{"compound": "Cu2Au2Zn7", "space_group": "C2/m", "method": "r²SCAN", "elastic stiffness constant C46 [GPa]": 6.2}
{"compound": "scandium monosulfide", "space_group": "P63/mmc", "method": "r²SCAN", "elastic stiffness constant C11 [GPa]": 192, "elastic stiffness constant C12 [GPa]": 60.4, "elastic stiffness constant C13 [GPa]": 55.7, "elastic stiffness constant C33 [GPa]": 214, "elastic stiffness constant C44 [GPa]": 47.8}
{"compound": "Y2Au2GeSi", "space_group": "P-6m2", "method": "r²SCAN", "V/N [Å^3/atom]": 21.0}
{"compound": "CuTe2I", "space_group": "P21/c", "method": "r2SCAN+rVV10", "number of 3d electrons per copper atom in filled states": 9.8, "copper 3d band centre (filled states only, valence band top at zero) [eV]": -1.73, "number of 5s electrons per tellurium atom in filled states": 1.9, "tellurium 5s band centre (filled states only, valence band top at zero) [eV]": -11.36, "number of 5p electrons per tellurium atom in filled states": 4.0, "tellurium 5p band centre (filled states only, valence band top at zero) [eV]": -3.09}